crystal, space group, case, method, result, lab value
tetragonal KGaTe2, I4/mcm, -, r2SCAN, average volume per atom 32.6 Å3/atom, -
cubic ScHfOs2, Fm-3m, -, r2SCAN, magnetic moment 0.00 μB/atom, -
monoclinic RbTlZn3O4, C2, temperature: 300, Boltzmann equation in r2SCAN, "r2SCAN BTE lattice thermal conductivity at 300 K, averaged over x, y and z 1.31 W/m·K; r2SCAN BTE phonon thermal conductivity κph in the direction of poorest heat conduction at 300 K 1.09 W/m·K; max-to-min anisotropy ratio of the phonon thermal conductivity at 300 K from r²SCAN BTE calculations 1.55; r2SCAN average phonon linewidth-to-frequency ratio at 300 K 4.1 %; wave-like tunneling fraction of the lattice thermal conductivity at 300 K calculated with r2SCAN 26 %", -
cubic Ho6MgFeNi8Sb8, F-43m, -, r2SCAN, G 57 GPa; Young's modulus 143 GPa, -
orthorhombic AlSi8As, Pmn2_1, -, "HSE06 with spin-orbit coupling where it matters, at 300 K", "m*_DOS,e (HSE06) 1.08 mₑ", -
tetragonal TlYTe4, I4/mcm, "start: r²SCAN, carriers: electrons", "G0W0@r2SCAN, with spin-orbit coupling where it matters, averaged at 300 K, over all directions", average electron effective mass (G0W0) 0.40 mₑ, -
rhombohedral Gd2Y2O4TeF2, R-3m, -, r2SCAN, compression modulus 121 GPa, -
trigonal Rb3KBa4Ti4Nb4O24, P3m1, -, r2SCAN, static dielectric constant κ 32.9, -
hexagonal Y8CuP5S3 (10-13) surface, P6_3/mmc, -, r2SCAN, surface energy γ 1.64 J/m^2, -
monoclinic Cs4Cu2Cd5S8, C2, temperature: 300, "Boltzmann equation in PET-MAD, on a structure that the potential relaxed and DFT didn't", "off-diagonal share of the lattice thermal conductivity at 300 K in an MLIP-based BTE calculation 39.86 %; four-phonon scattering fraction for heat-carrying phonons at 300 K (BTE, MLIP) 20.4 %; MFP below which phonons contribute 50% of κ_lat at 300 K (ML potential, BTE) 5.5 nm; κph(300 K) along a from Boltzmann transport with a machine-learned force field 0.50 W/m·K; b-axis lattice thermal conductivity at 300 K (machine-learned interatomic potential, phonon BTE) 0.41 W/m·K; lattice thermal conductivity along the c axis at 300 K (BTE, MLIP) 0.37 W/m·K", -
triclinic Li6Mg3CrGe2O12, P1, -, "r2SCAN+U, with HSE06's ε∞", highest zone-centre phonon wavenumber with the longitudinal-optical (LO) correction 845 cm-1, -
LiPt4InBi3, P-6m2, -, r2SCAN, average volume per atom 20.6 Å3/atom, -
orthorhombic Si2(CN2)N2, Aea2, -, "r2SCAN, of the electrons alone, at long wavelengths", birefringence magnitude 0.402; refractive index (RI) 1.828, -
triclinic Hg8Mo3O13, P-1, -, r2SCAN+rVV10, lowest optical phonon frequency ω_opt(Γ) 15 cm-1; highest zone-centre phonon wavenumber with the longitudinal-optical (LO) correction 897 cm-1, -
monoclinic wolframite scandium orthoniobate, -, -, Boltzmann equation in r2SCAN, "r2SCAN BTE coherent share of κ_lat at 300 K 6.06 %; max-to-min anisotropy ratio of the phonon thermal conductivity at 300 K from r²SCAN BTE calculations 1.84; r2SCAN BTE phonon thermal conductivity κph in the direction of poorest heat conduction at 300 K 5.70 W/m·K; mean phonon Γ/ω at 300 K (r2SCAN BTE) 1.87 %; r2SCAN BTE lattice thermal conductivity at 300 K, averaged over x, y and z 8.31 W/m·K; average lattice thermal conductivity at 300 K for a grain size of 20 nm (r2SCAN) 4.2 W/m·K", -
orthorhombic MgSnO2F2, Pmmm, -, HSE06, calculated smallest direct gap 3.69 eV, -
orthorhombic Ir2Pt6BeSi3 (2 2 1) surface, Cmmm, -, r2SCAN, surface energy γ 2.18 J/m^2, -
monoclinic MnPdO4, P2_1/c, -, r2SCAN+U, compression modulus 135 GPa, -
rhombohedral Ca7Sn2Bi2, R-3m, "temperature: 900, bands: hse06, carriers: holes, doping: 19", r2SCAN's bands fitted to HSE06's (with spin-orbit coupling), band gap used in the calculation (HSE06 with spin-orbit coupling) 0.93 eV, -
rhombohedral BiScGe2Te6, R3, -, r2SCAN+rVV10, calculated band-gap energy 1.32 eV, -
tetragonal NbWO5, P4/n, -, r2SCAN+U, calculated band-gap energy 1.10 eV, -
tetragonal Sr4As2O, I4/mmm, -, HSE06, calculated band-gap energy 1.83 eV, -
rhombohedral yttrium sesquioxide, R-3c, -, r2SCAN, crystal density 5.15 g cm⁻³; formation energy with respect to competing phases 50 meV/atom; cohesive energy per atom 7.16 eV per atom, "Y2O3 (Ia-3): density 5.045 g/cm³ (single crystal, 295 K), cohesive energy 6.92 eV per atom"
monoclinic La3BiO3, C2/c, -, r2SCAN, G 26 GPa; Young's modulus 68 GPa, -